Computed values

[r2SCAN meta-GGA] tetragonal TaNb2Sn (P4_2/mmc, #131): B_0 = 178 GPa
[r²SCAN+rVV10 shifted to the HSE06 gap] triclinic AuTeBr8 (P-1, #2): n at 589 nm along the indicatrix axis 28° from the crystallographic c axis = 2.47, refractive index for 589 nm light polarised at an angle of 36° to the b-axis = 2.87, refractive index n at 18° from [100] (λ = 589 nm) = 3.02